Computed values

| compound | theory | minimum W-W internuclear distance [angstrom] |
|---|---|---|
| Σ41 (443)[1-10] symmetric tilt grain boundary in bcc W | r2SCAN meta-GGA | 2.41 |